Calculated properties

At the DFT (r2SCAN) level, a Ca3Pd4Y(111) slab [Im-3m, #229] shows a specific surface energy of 0.97 J m-2. According to DFT (r2SCAN), Br8FGeNb3O3 [P1, #1] has a magnetization M of 0.00 μ_B/atom. According to hybrid DFT (HSE06), MgPtO3 [R-3] (temperature: 300) has a lattice contribution to the thermal conductivity at room temperature, maximum over all directions (Boltzmann transport, HSE06) of 25.63 W/m-K, a directionally averaged lattice thermal conductivity κL of the isotopically pure crystal at room temperature from the HSE06 phonon BTE of 21.76 W/m-K, a four-phonon scattering fraction for heat-carrying phonons at room temperature (BTE, HSE06) of 4.4 %, a phonon mean free path at which the normalized cumulative κL reaches 0.5 (BTE with HSE06, T = 300 K) of 75.5 nm, a 300 K lattice thermal conductivity (LTC) along a from the Peierls–Boltzmann equation using HSE06 of 25.63 W/m-K and a κL along b at room temperature (BTE, HSE06) of 25.63 W/m-K. According to DFT (r2SCAN), a Bi2O5Te(110) slab [Cm, #8] has a specific surface energy of 0.28 J m-2.